Formula	Case	Theory	Remark	Calculated mean energy of the third-lowest minority-spin impurity band in the gap (above the valence band edge) [eV]	Calculated bottom of the third-lowest minority-spin impurity band in the gap (above the valence band edge) [eV]	Calculated top of the third-lowest minority-spin impurity band in the gap (above the valence band edge) [eV]	Filling of the third-lowest minority-spin impurity band in the gap [%]	Share on Tl of the third-lowest minority-spin impurity band in the gap [%]	Share on Tl's neighbors of the third-lowest minority-spin impurity band in the gap [%]
4H-SiC (P63mc) with Tl on 2.78% of the C sites (1.3×10²¹ cm⁻³)	periodic array of neutral dopants, site beside 4 Si (hexagonal), at the undoped r2SCAN lattice, site symmetry 3m, no spin-orbit coupling	HSE06 on r²SCAN geometries	not checked against measurements; another form is close in energy, and other methods may prefer it	2.62	2.52	2.86	25	30	26